- slab model of the orthorhombic Pca21 HfO2 (100) surface (free-standing, 6 cation layers), polar axis c, 1×2 cell, bare, doped with 1 Ce for Hf per 51 Å² cell, dopants in the middle layers: r2SCAN on r2SCAN+rVV10 geometries (remark: not checked against measurements) dopant solution energy per Ce atom, fluorite CeO2 consumed and monoclinic HfO2 released 0.681 eV per Ce, vacuum-level step change abs(ΔE_vac(doped) − ΔE_vac(undoped)) 0.10 eV